r2SCAN ΔSCF on r2SCAN+rVV10 geometries gives an N atom (bonded to 2 C, and to Hf of the surface) of intact adsorbed pyridine on hydroxylated monoclinic HfO2(001) surface (7.6 bridging OH/nm²) (adsorbed at an areal density of 0.95/nm²) (remark: its lab check passed, but had no case like this) a binding energy Eb of the nitrogen 1s level with respect to the vacuum level of the surface without adsorbates (calibrated to one measured line) of 404.92 eV.
PBEsol ΔSCF on r2SCAN+rVV10 geometries predicts that a surface N atom (bonded to 2 Si, and to Si of the adsorbate; 0.2 Å below the adsorbate-free surface's top heavy atom) beside reacted SiH2(NEt2)2 (split into C8H21N2Si (on N and Si) and H (on Si)) on clean β-Si3N4(0001) surface (adsorbed at an areal density of 0.67/nm²) (remark: its lab check passed, but had no case like this; the surface is metastable, as it has a lower form; other products may be lower) has a binding energy Eb of the nitrogen 1s level with respect to the vacuum level of the surface without adsorbates (calibrated to one measured line) of 403.47 eV and a XPS chemical shift of N 1s from the substrate component of 0.66 eV.